Formula & Symmetry & Case & Functional & Remark & Result \\
\hline
Ru(0001) with a quarter monolayer of atomic oxygen adsorbed at hcp hollows in a (2×2) arrangement & - & Ru atom (bonded to 4 O) of intact adsorbed RuO4, surface concentration Γ = 0.99 nm⁻² & r2SCAN ΔSCF on r2SCAN+rVV10 geometries & its lab check passed, but had no case like this; partly dissociated, with a bond stretched by over 18%; at best metastable, as a reacted form is lower; less sure for a transition metal in a compound & core-level Ru 3d5/2 binding energy (from the Fermi level, calibrated to one measured line) 281.41 eV; core-level Ru 3d5/2 binding-energy shift (relative to the substrate's own line) 1.42 eV; initial-state part of the Ru 3d5/2 shift (relative to the substrate's own line) 1.06 eV; final-state (screening) part of the Ru 3d5/2 shift (relative to the substrate's own line) 0.36 eV \\
aqueous cleavage of the Si-N bond of Si(SiH3)(NH2)2-NHSiH3 (a cluster model of silicon-rich nitride) by HF with H3O⁺ & - & reactants plus 3 explicit H2O, preformed etchant complex conc. 1 M, associative mechanism & r2SCAN-D4/SMD//B3LYP-D4 & this method missed its lab check & Gibbs energy of the reactant complex relative to the separated reactants (25 °C) -22.5 kJ/mol; Gibbs energy of the first intermediate relative to the separated reactants (adduct, 25 °C) -93.7 kJ/mol; Gibbs energy of the second transition state relative to the separated reactants (Si-O forms, 25 °C) -61.4 kJ/mol; Gibbs energy of the second intermediate relative to the separated reactants (adduct, 25 °C) -77.3 kJ/mol; Gibbs energy of the third intermediate relative to the separated reactants (adduct, 25 °C) -70.1 kJ/mol; Gibbs energy of the fourth transition state relative to the separated reactants (2 H transfers, 25 °C) -72.9 kJ/mol \\
amorphous InGaZnO$_{4}$ (a-InGaZnO$_{4}$) & - & In atom (neighbours O at 2.06, 2.09, 2.12 and 2.22 Å; H at 1.82 Å; nearest metal In at 3.20 Å; 1.82 Å from the defect) at an O vacancy holding two H (charge 0; as one H on metal and a hydroxyl; the missing O was bonded to 3 In; nearest metals In at 2.0 Å, In at 2.1 Å, In at 2.3 Å, Zn at 3.0 Å and Zn at 3.2 Å) & r²SCAN & such values missed their lab check, which had only other elements; a learned potential made the glass; it may ionize in a larger cell; includes a lasting rearrangement of the glass & quadrupole coupling C_Q of ¹¹⁵In -102 MHz; field-gradient asymmetry η 0.69 \\
reaction Mo(Cp)* → Mo(cyclo[CCHCHCHCH])* + H* on Mo(111) & - & - & rev-vdW-DF2 & this method missed its lab check & activation barrier from the adsorbed reactant 1.21 eV \\
a-In–Ga–Zn–O with cation ratio In:Ga:Zn = 3:1:2 & - & O atom (bonded to 1 In, 1 Ga and 2 Zn at 1.91 to 2.14 Å), non-defective cell, melt-quench realization 6 & HSE06 on r2SCAN geometries & such values missed their lab check; a learned potential made the glass & quadrupole coupling C_Q of ¹⁷O 3.29 MHz \\
alpha-quartz SiO2 & P3221 & vacancy of O next to a vacancy of Si, charge -1, spin 1/2, about C1 symmetry, nucleus: Si with 4 O at 1.60 to 1.62 Å, 6.52 Å from the atom with the most spin & r2SCAN on HSE06 geometries & - & net spin on the atom (in its Voronoi cell) 0.001 electrons \\
4H-SiC & - & $\mathrm{Fe_{Si}}$, 4H polytype, charge +2, spin 1, on the hexagonal site of Si, about C3v symmetry, nucleus: Fe with 4 C at 1.91 Å, part of the defect and with the most spin & HSE & transition-metal guests' couplings missed their lab check; may be spin-contaminated; the orbital term is left out, and may be large & principal ⁵⁷Fe hyperfine value (smallest in size) -7.52 MHz; principal ⁵⁷Fe hyperfine value (middle in size) -7.52 MHz; principal ⁵⁷Fe hyperfine value (largest in size) -7.56 MHz; core-polarization part of the isotropic ⁵⁷Fe hyperfine coupling -46.2 MHz \\
orthorhombic Pbcn HfO$_{2}$ & - & +3% biaxial strain relative to the polar phase's (111) plane, lowest-energy orientation for this phase & DFT-LDA & not checked against measurements & calculated band gap 4.7 eV \\
Pca2₁ Hf$_{0.5}$Zr$_{0.5}$O$_{2}$ with Al on 6.25% and Ta on 6.25% of the cation sites & - & zero external stress, one Hf$_{14}$Zr$_{14}$Al$_{2}$Ta$_{2}$O$_{64}$ SQS supercell, one domain, index 1 for the long axis and 3 for the polar axis, pointing along P relative to fluorite & DFT-LDA & not checked against measurements & elastic constant C11 379 GPa; elastic constant C22 397 GPa; elastic constant C33 390 GPa; elastic constant C23 135 GPa; elastic constant C13 117 GPa; elastic constant C12 150 GPa \\
EtSH adsorbed on GaN(0001), with NH2 on three in four of the top Ga atoms and NH3 on the rest & - & coverage 0.95 per nm², intact & r2SCAN+rVV10 & the slab has an unscreened polarization field & net Bader charge on the adsorbate -0.02 e; vacuum level shift on adsorption 0.18 eV \\
the Mo vacancy on Al/Mo-terminated A15 Mo3Al(100) & - & ideal cut, lowest-energy termination & r2SCAN + transition-state theory with r2SCAN vibrations & this method missed its lab check on pure metals' adatoms; a lower path may exist; may include the magnetism of the slab's underside; uses lower magnetic states in which it wasn't relaxed; this ideal face wouldn't be stable in equilibrium & log10 of the defect's own diffusion coefficient in cm²/s at 300 °C (along the slower of two perpendicular surface axes) -26.7; log10 of the surface mass-transport diffusivity δD in cm³/s at 100 °C (along the slower of two perpendicular surface axes, stoichiometric crystal) -62.4; log10 of the surface mass-transport diffusivity δD in cm³/s at 300 °C (along the slower of two perpendicular surface axes, stoichiometric crystal) -43.7; log10 of the surface mass-transport diffusivity δD in cm³/s at 400 °C (along the slower of two perpendicular surface axes, stoichiometric crystal) -38.5 \\
TiN & Fm-3m & (7 -1 1) surface, unreconstructed, vicinal to (100), lowest-energy edge termination in PBEsol at midway chemical potentials, whose least coordinated atom is N with 3 neighbours, with 0.5 more N atoms per period than the crystal and its terraces would have & r2SCAN+rVV10 on rescaled PBEsol geometries & not checked against measurements & work function 3.6 eV \\
a 4-atom Cu cluster on monolayer 1T-HfS2 & - & lowest form found, unreacted with the surface & r2SCAN+rVV10 & this method missed its lab check & binding energy per atom against isolated adatoms (positive if bound) -0.21 eV; energy to detach one atom as an isolated adatom 0.12 eV; energy per atom relative to the bulk metal 1.43 eV; binding energy per atom against free atoms (positive if bound) 2.71 eV; energy to split into adsorbed clusters of 2 and 2 atoms 0.49 eV \\
non-crystalline Si$_{2}$N$_{2}$O & - & reaction Si-O + HF → Si-F + H-O of one molecule with one Si-O bond, scission of one 1.63 Å bond chosen for its low-lying transition state, with 3 O and 1 N around the attacked silicon and 2 Si subtending 122° at the leaving oxygen & transition-state theory on r2SCAN+rVV10 & not checked against measurements; a learned potential made the glass; may be several orders of magnitude too high; the attacked bond doesn't fully break; no tunnelling or back reaction & log10 of the rate constant in s⁻¹ (once the molecule is beside the bond, 25 °C) -1.5; log10 of the rate per bond in s⁻¹ (in equilibrium with the gas at 1 bar, 25 °C) -1.5 \\
the reaction CH3C(CH)OH* → CH3C(CH)O* + H* on Ir(111) & - & - & RPBE//rev-vdW-DF2 & - & activation barrier from the adsorbed reactant 0.33 eV \\
dissociative attachment process e + CH$_{2}$F$_{2}$ → H + CHF$_{2}$⁻ in the gas phase & - & - & r2SCAN-D4//ωB97X-D3(BJ) & not checked against measurements & thermochemical threshold energy at 0 K 3.59 eV \\
atomic O on the mixed Co/Si-terminated CoSi(100) surface & - & - & optB88-vdW//rev-vdW-DF2 & the same calculation in rev-vdW-DF2 missed its lab check & formation energy (against H2O(g) and H2(g)) -0.57 eV \\
electron ionization of gaseous TiCl$_{3}$(NH$_{2}$) with neutral loss of TiCl$_{3}$ to leave NH$_{2}$⁺ and 2 free electrons & - & - & r2SCAN-D4//ωB97X-D3(BJ) & not checked against measurements & thermochemical threshold energy at 0 K 14.58 eV \\
hydrogen-terminated silicon (100) 2×1 surface with one hydrogen atom on every dimer atom & - & ordered monolayer of the alkene C10H20 (Si-H* + R-CH=CH2 → Si-CH2CH2R*, R = octyl), surface density 3.38 molecules per nm², 2 in each cell & BEEF-vdW on rev-vdW-DF2 geometries & not checked against measurements & reaction energy per molecule (from the uncoated surface and the gas, negative if favourable) -1.58 eV \\
AlTiN$_{2}$ & I4$_{1}$/amd, #141 & Cu interstitial migration, alloy with ordered site occupancies & r²SCAN & - & Bader charge of Cu (in the lowest state) 0.09 e; magnetic moment of Cu (in the lowest state) 0.0 μB; relaxation volume (in the lowest state) 18.5 Å³; shortest Cu-N distance (in the lowest state) 1.85 Å; shortest Cu-Al distance (in the lowest state) 2.12 Å; shortest Cu-Ti distance (in the lowest state) 2.24 Å \\
P2O5-SiO2 glass with an atomic ratio Si:P of 8:1 (model composition Si$_{32}$P$_{4}$O$_{74}$) & - & one triplet O2 molecule, bottleneck of a single cell, ring of 6 Si + 1 P + 7 O, center 1.99 Å from nearest unperturbed host atom, min. contact O–O 2.48 Å & PBE0-D3(BJ) on r2SCAN+rVV10 geometries & not checked against measurements; the glass is a bond-switching model; the search can miss sites where the gas takes an electron or reacts & barrier to permeation (highest point of the easiest path through the glass, relative to the free gas) 1.00 eV; barrier to diffusion (highest point of the easiest path through the glass, relative to the lowest site) 1.22 eV \\
interstitial H in amorphous In-Ga-Zn oxide (In:Ga:Zn = 5:1:3) & - & charge -1, with H bonded to Zn at 1.65 Å, In at 1.84 Å, and 2.59 Å from the nearest O & r²SCAN & a learned potential made the glass; this method's wavenumbers just missed their lab check & highest harmonic wavenumber of H 1639 cm-1; Bader charge of H -0.41 e \\
dissociation of an isolated TiF$_{2}$Cl$_{2}$ molecule into TiF$_{2}$Cl and Cl⁻ upon capture of a free electron & - & - & ωB97M-V//ωB97X-D3(BJ) & not checked against measurements & thermochemical threshold energy at 0 K 0.18 eV \\
reaction AlI* + H* → Al* + HI* on Al-terminated γ-TiAl(110) & - & - & r2SCAN+rVV10//rev-vdW-DF2 & this method puts whole depositions too far uphill; the slab's lower magnetic state isn't used & reaction energy (each species adsorbed separately) 2.76 eV \\